Relaxed structures from a DFT study of BHF adsorbed on Rh(100)

They can include metastable forms and reference structures, such as a clean host or a free molecule. Learned potentials proposed many of the starting structures, and made any amorphous part.

A slab (BFHRh80), relaxed in rev-vdW-DF2 with the first 48 atoms held:
83
Lattice="10.7803 0 0 0 10.7803 0 0 0 22.5" pbc="T T F"
Rh 0 0 6
Rh 2.695 0 6
Rh 5.39 0 6
Rh 8.085 0 6
Rh 0 2.695 6
Rh 2.695 2.695 6
Rh 5.39 2.695 6
Rh 8.085 2.695 6
Rh 0 5.39 6
Rh 2.695 5.39 6
Rh 5.39 5.39 6
Rh 8.085 5.39 6
Rh 0 8.085 6
Rh 2.695 8.085 6
Rh 5.39 8.085 6
Rh 8.085 8.085 6
Rh 1.347 1.347 7.906
Rh 4.043 1.347 7.906
Rh 6.738 1.347 7.906
Rh 9.433 1.347 7.906
Rh 1.347 4.043 7.906
Rh 4.043 4.043 7.906
Rh 6.738 4.043 7.906
Rh 9.433 4.043 7.906
Rh 1.347 6.738 7.906
Rh 4.043 6.738 7.906
Rh 6.738 6.738 7.906
Rh 9.433 6.738 7.906
Rh 1.347 9.433 7.906
Rh 4.043 9.433 7.906
Rh 6.738 9.433 7.906
Rh 9.433 9.433 7.906
Rh 0 0 9.811
Rh 2.695 0 9.811
Rh 5.39 0 9.811
Rh 8.085 0 9.811
Rh 0 2.695 9.811
Rh 2.695 2.695 9.811
Rh 5.39 2.695 9.811
Rh 8.085 2.695 9.811
Rh 0 5.39 9.811
Rh 2.695 5.39 9.811
Rh 5.39 5.39 9.811
Rh 8.085 5.39 9.811
Rh 0 8.085 9.811
Rh 2.695 8.085 9.811
Rh 5.39 8.085 9.811
Rh 8.085 8.085 9.811
Rh 4.043 1.342 11.715
Rh 9.433 1.348 11.743
Rh 1.351 1.351 11.74
Rh 6.734 1.351 11.74
Rh 1.337 4.047 11.722
Rh 4.043 4.041 11.716
Rh 6.748 4.047 11.722
Rh 9.433 4.039 11.739
Rh 1.352 6.735 11.738
Rh 4.043 6.742 11.742
Rh 6.733 6.735 11.738
Rh 9.433 6.736 11.731
Rh 1.34 9.425 11.72
Rh 4.043 9.431 11.737
Rh 6.745 9.425 11.72
Rh 9.433 9.435 11.734
Rh 2.706 0.009 13.592
Rh 5.379 0.008 13.592
Rh 0.004 2.698 13.556
Rh 2.71 2.678 13.612
Rh 5.375 2.678 13.612
Rh 8.081 2.698 13.556
Rh 0.001 5.389 13.554
Rh 2.69 5.381 13.572
Rh 5.395 5.381 13.572
Rh 8.084 5.389 13.554
Rh 0.003 8.087 13.553
Rh 2.689 8.093 13.554
Rh 5.396 8.093 13.554
Rh 8.083 8.087 13.553
Rh 0.007 10.776 13.554
Rh 8.078 10.776 13.554
H 4.042 4.228 14.242
B 4.043 1.312 14.753
F 4.043 1.323 16.088

A slab (BFHRh80), relaxed in rev-vdW-DF2 with the first 48 atoms held:
83
Lattice="10.7803 0 0 0 10.7803 0 0 0 22.5" pbc="T T F"
Rh 0 0 6
Rh 2.695 0 6
Rh 5.39 0 6
Rh 8.085 0 6
Rh 0 2.695 6
Rh 2.695 2.695 6
Rh 5.39 2.695 6
Rh 8.085 2.695 6
Rh 0 5.39 6
Rh 2.695 5.39 6
Rh 5.39 5.39 6
Rh 8.085 5.39 6
Rh 0 8.085 6
Rh 2.695 8.085 6
Rh 5.39 8.085 6
Rh 8.085 8.085 6
Rh 1.347 1.347 7.906
Rh 4.043 1.347 7.906
Rh 6.738 1.347 7.906
Rh 9.433 1.347 7.906
Rh 1.347 4.043 7.906
Rh 4.043 4.043 7.906
Rh 6.738 4.043 7.906
Rh 9.433 4.043 7.906
Rh 1.347 6.738 7.906
Rh 4.043 6.738 7.906
Rh 6.738 6.738 7.906
Rh 9.433 6.738 7.906
Rh 1.347 9.433 7.906
Rh 4.043 9.433 7.906
Rh 6.738 9.433 7.906
Rh 9.433 9.433 7.906
Rh 0 0 9.811
Rh 2.695 0 9.811
Rh 5.39 0 9.811
Rh 8.085 0 9.811
Rh 0 2.695 9.811
Rh 2.695 2.695 9.811
Rh 5.39 2.695 9.811
Rh 8.085 2.695 9.811
Rh 0 5.39 9.811
Rh 2.695 5.39 9.811
Rh 5.39 5.39 9.811
Rh 8.085 5.39 9.811
Rh 0 8.085 9.811
Rh 2.695 8.085 9.811
Rh 5.39 8.085 9.811
Rh 8.085 8.085 9.811
Rh 1.348 1.347 11.731
Rh 9.43 1.345 11.734
Rh 4.036 1.355 11.731
Rh 6.74 1.351 11.733
Rh 1.347 4.043 11.731
Rh 4.046 4.043 11.739
Rh 6.736 4.043 11.737
Rh 9.434 4.043 11.732
Rh 1.348 6.738 11.731
Rh 4.036 6.729 11.731
Rh 6.74 6.734 11.733
Rh 9.43 6.74 11.733
Rh 1.352 9.433 11.733
Rh 4.045 9.433 11.739
Rh 6.744 9.433 11.733
Rh 9.436 9.433 11.731
Rh 0.003 -0.001 13.555
Rh 2.69 0.006 13.556
Rh 8.099 0.011 13.558
Rh 0 2.693 13.555
Rh 2.696 2.695 13.556
Rh 5.389 2.689 13.559
Rh 8.084 2.699 13.555
Rh 0 5.392 13.555
Rh 2.696 5.39 13.556
Rh 5.389 5.396 13.559
Rh 8.084 5.386 13.555
Rh 0.003 8.086 13.555
Rh 2.69 8.079 13.556
Rh 5.407 8.118 13.594
Rh 8.099 8.074 13.558
Rh 5.407 10.747 13.595
B 5.59 9.429 15.305
H 4.525 9.425 15.912
F 6.72 9.432 16.049

A slab (BFHRh80), relaxed in rev-vdW-DF2 with the first 48 atoms held:
83
Lattice="10.7803 0 0 0 10.7803 0 0 0 22.5" pbc="T T F"
Rh 0 0 6
Rh 2.695 0 6
Rh 5.39 0 6
Rh 8.085 0 6
Rh 0 2.695 6
Rh 2.695 2.695 6
Rh 5.39 2.695 6
Rh 8.085 2.695 6
Rh 0 5.39 6
Rh 2.695 5.39 6
Rh 5.39 5.39 6
Rh 8.085 5.39 6
Rh 0 8.085 6
Rh 2.695 8.085 6
Rh 5.39 8.085 6
Rh 8.085 8.085 6
Rh 1.347 1.347 7.906
Rh 4.043 1.347 7.906
Rh 6.738 1.347 7.906
Rh 9.433 1.347 7.906
Rh 1.347 4.043 7.906
Rh 4.043 4.043 7.906
Rh 6.738 4.043 7.906
Rh 9.433 4.043 7.906
Rh 1.347 6.738 7.906
Rh 4.043 6.738 7.906
Rh 6.738 6.738 7.906
Rh 9.433 6.738 7.906
Rh 1.347 9.433 7.906
Rh 4.043 9.433 7.906
Rh 6.738 9.433 7.906
Rh 9.433 9.433 7.906
Rh 0 0 9.811
Rh 2.695 0 9.811
Rh 5.39 0 9.811
Rh 8.085 0 9.811
Rh 0 2.695 9.811
Rh 2.695 2.695 9.811
Rh 5.39 2.695 9.811
Rh 8.085 2.695 9.811
Rh 0 5.39 9.811
Rh 2.695 5.39 9.811
Rh 5.39 5.39 9.811
Rh 8.085 5.39 9.811
Rh 0 8.085 9.811
Rh 2.695 8.085 9.811
Rh 5.39 8.085 9.811
Rh 8.085 8.085 9.811
Rh 1.347 1.345 11.734
Rh 6.738 1.349 11.737
Rh 4.035 1.356 11.72
Rh 9.44 1.356 11.72
Rh 1.348 4.044 11.731
Rh 4.047 4.045 11.738
Rh 6.738 4.039 11.742
Rh 9.428 4.045 11.738
Rh 1.347 6.741 11.739
Rh 4.032 6.733 11.722
Rh 6.738 6.74 11.715
Rh 9.443 6.733 11.722
Rh 1.347 9.432 11.743
Rh 4.046 9.429 11.74
Rh 6.738 9.439 11.715
Rh 9.429 9.429 11.74
Rh 2.702 0.005 13.554
Rh 10.773 0.005 13.554
Rh 2.698 2.693 13.553
Rh 5.384 2.687 13.554
Rh 8.091 2.687 13.554
Rh 10.778 2.693 13.553
Rh 2.697 5.391 13.554
Rh 5.386 5.399 13.572
Rh 8.09 5.399 13.572
Rh 10.779 5.391 13.554
Rh 2.7 8.082 13.556
Rh 5.405 8.102 13.612
Rh 8.07 8.102 13.612
Rh 10.776 8.082 13.556
Rh 5.401 10.772 13.592
Rh 8.074 10.772 13.592
H 6.738 6.556 14.243
B 6.738 9.466 14.753
F 6.738 9.457 16.088

A slab (BFHRh80), relaxed in rev-vdW-DF2 with the first 48 atoms held:
83
Lattice="10.7803 0 0 0 10.7803 0 0 0 22.5" pbc="T T F"
Rh 0 0 6
Rh 2.695 0 6
Rh 5.39 0 6
Rh 8.085 0 6
Rh 0 2.695 6
Rh 2.695 2.695 6
Rh 5.39 2.695 6
Rh 8.085 2.695 6
Rh 0 5.39 6
Rh 2.695 5.39 6
Rh 5.39 5.39 6
Rh 8.085 5.39 6
Rh 0 8.085 6
Rh 2.695 8.085 6
Rh 5.39 8.085 6
Rh 8.085 8.085 6
Rh 1.347 1.347 7.906
Rh 4.043 1.347 7.906
Rh 6.738 1.347 7.906
Rh 9.433 1.347 7.906
Rh 1.347 4.043 7.906
Rh 4.043 4.043 7.906
Rh 6.738 4.043 7.906
Rh 9.433 4.043 7.906
Rh 1.347 6.738 7.906
Rh 4.043 6.738 7.906
Rh 6.738 6.738 7.906
Rh 9.433 6.738 7.906
Rh 1.347 9.433 7.906
Rh 4.043 9.433 7.906
Rh 6.738 9.433 7.906
Rh 9.433 9.433 7.906
Rh 0 0 9.811
Rh 2.695 0 9.811
Rh 5.39 0 9.811
Rh 8.085 0 9.811
Rh 0 2.695 9.811
Rh 2.695 2.695 9.811
Rh 5.39 2.695 9.811
Rh 8.085 2.695 9.811
Rh 0 5.39 9.811
Rh 2.695 5.39 9.811
Rh 5.39 5.39 9.811
Rh 8.085 5.39 9.811
Rh 0 8.085 9.811
Rh 2.695 8.085 9.811
Rh 5.39 8.085 9.811
Rh 8.085 8.085 9.811
Rh 1.352 1.337 11.722
Rh 6.73 1.34 11.72
Rh 4.04 1.352 11.738
Rh 9.437 1.351 11.74
Rh 1.345 4.043 11.715
Rh 4.047 4.043 11.742
Rh 6.736 4.043 11.737
Rh 9.427 4.043 11.715
Rh 1.352 6.748 11.722
Rh 4.04 6.733 11.738
Rh 6.73 6.745 11.72
Rh 9.436 6.734 11.74
Rh 1.344 9.433 11.739
Rh 4.042 9.433 11.731
Rh 6.74 9.433 11.734
Rh 9.434 9.433 11.743
Rh 0.003 0.005 13.556
Rh 2.694 0.001 13.554
Rh 5.392 0.003 13.554
Rh 8.081 0.007 13.553
Rh 2.687 2.69 13.571
Rh 5.398 2.689 13.554
Rh 8.093 2.706 13.592
Rh 10.764 2.711 13.613
Rh 2.686 5.395 13.572
Rh 5.398 5.396 13.554
Rh 8.093 5.38 13.593
Rh 10.763 5.375 13.613
Rh 0.003 8.081 13.556
Rh 2.694 8.084 13.554
Rh 5.392 8.082 13.553
Rh 8.081 8.078 13.554
H 1.527 4.042 14.242
B 9.399 4.043 14.752
F 9.408 4.043 16.087
